Simulation summary

Formula & Symmetry & Theory & States at the Fermi level [per eV per atom] \\
\hline
Sr-Cu-In-Ga compound Sr$_2$Cu$_4$InGa$_3$ & P$\bar{4}$m2, tetragonal & r²SCAN & 0.45 \\
Ca-In-Ga compound Ca$_2$In$_3$Ga & P3m1, trigonal & r²SCAN & 0.13 \\
Y-Pd-Pt compound Y$_4$Pd$_6$Pt$_7$ & Im$\bar{3}$m, cubic & r²SCAN & 0.33 \\
Pd-Au-Al compound Pd$_{14}$AuAl & Amm2, orthorhombic & r²SCAN & 1.15 \\
Y-Mg-In compound Y$_5$MgIn$_4$ & P4/mmm, tetragonal & r²SCAN & 0.53 \\
Sn$_4$Bi$_2$Sb (tin bismuth antimonide) & R$\bar{3}$m, rhombohedral & r2SCAN+rVV10 & 0.37 \\
Zr$_3$CdH (zirconium cadmium hydride) & Pm$\bar{3}$m, cubic & r²SCAN & 0.40 \\
Cu$_2$GeTe$_2$Se & Cmc2$_1$, orthorhombic & r2SCAN+rVV10 & 0.058 \\
Y-Hf-Ru compound YHfRu$_2$ & Fm$\bar{3}$m, cubic & r²SCAN & 0.40 \\
Sc3Zr5N8 & R-3m & r²SCAN & 0.24 \\
Au$_4$In$_3$Sb$_3$ (gold indium antimonide) & P3m1, trigonal & r²SCAN & 0.33 \\
Dy2Ir3Ge5 & Ibam & r²SCAN & 0.34 \\
Ti$_6$Sn$_2$C (titanium tin carbide) & P$\bar{3}$m1, trigonal & r²SCAN & 0.57 \\
La-Rh-Sn compound LaRh$_4$Sn & F$\bar{4}$3m, cubic & r²SCAN & 0.85 \\
Mg-Pd compound MgPd$_8$ & I4/mmm, tetragonal & r²SCAN & 1.35 \\
TiPt$_5$As (titanium platinum arsenide) & P4/mmm, tetragonal & r²SCAN & 0.67 \\
La3Ni4Al7 & C2/m & r²SCAN & 0.49 \\
Na$_3$PaU$_2$S$_6$ (sodium protactinium uranium sulfide) & C2/m, monoclinic & r²SCAN & 0.30 \\
Ni$_3$VS$_4$ (nickel vanadium sulfide) & P$\bar{4}$3m, cubic & r²SCAN & 0.30 \\
InZr$_5$S$_8$ (indium zirconium sulfide) & C2/m, monoclinic & r²SCAN & 0.54 \\
Zr-Fe-Rh compound Zr$_2$FeRh & P4/mmm, tetragonal & r²SCAN & 0.62 \\
Sc-Fe-Ru compound Sc$_2$Fe$_3$Ru & P6$_3$/mmc, hexagonal & r²SCAN & 0.44 \\
Sr$_3$FeSb$_2$O$_9$ & C2/m, monoclinic & r2SCAN+U & 0.057 \\
Pd-Ag-Bi compound Pd$_3$Ag$_4$Bi & I4/mmm, tetragonal & r²SCAN & 0.35 \\